DFT results

formula; symmetry; system; functional; remark; result
wurtzite GaN; P63mc; vacancy of N next to interstitial H, net spin 1 μB at charge +1 and 0 μB at charge 0; r²SCAN; "one charge is never the lowest (negative U); such barriers missed their lab check, and real ones can be far lower"; "classical thermal barrier for electron capture from the 1D configuration-coordinate model, starting charge state +1 0.01 eV; Marcus barrier height for electron trapping at the defect with charge +1 0.00 eV; hole capture barrier E_b (classical, CCD, initial charge state q = 0) 0.11 eV; ΔE_b for h⁺ capture (Marcus), initial charge state 0 0.07 eV"
delta-Pd2Al3; -; -; LAK; not checked against measurements; "specific Sharvin conductance, (0001) plane 0.423 ×10¹⁵ S/m²; specific Sharvin conductance, (10-10) plane 0.541 ×10¹⁵ S/m²; specific Sharvin conductance, (11-20) plane 0.533 ×10¹⁵ S/m²; specific Sharvin conductance, (10-11) plane 0.513 ×10¹⁵ S/m²; average Sharvin conductance per unit area over all plane orientations 0.505 ×10¹⁵ S/m²"
gaseous Ir(C5Me5)(CO)2⁻; -; doublet, anion of: dicarbonyl(pentamethylcyclopentadienyl)iridium; ωB97X-D3(BJ); the ion is at best metastable; "Hirshfeld atomic charge of Ir 0.03 e; Hirshfeld charge on the pentamethylcyclopentadienyl ligand -0.46 e; lowest Hirshfeld charge on any carbonyl ligand -0.30 e; most positive Hirshfeld charge on a single CO ligand -0.27 e; Hirshfeld spin population on the Ir atom 0.29; Hirshfeld spin population on the pentamethylcyclopentadienyl ligand 0.26"
amorphous oxide with a metal composition of In:Ga:Zn = 5:1:6; -; "O atom (bonded to 3 In; 2.72 Å from the defect) at an O vacancy holding one H (charge +1; as H on metal; the missing O was bonded to 2 In and 2 Zn; nearest metals Zn at 2.2 Å, In at 2.2 Å, Zn at 2.6 Å, Zn at 2.6 Å and In at 2.7 Å)"; HSE06 on r2SCAN geometries; "such values missed their lab check; a learned potential made the glass"; ¹⁷O NMR quadrupolar coupling parameter C_Q 3.35 MHz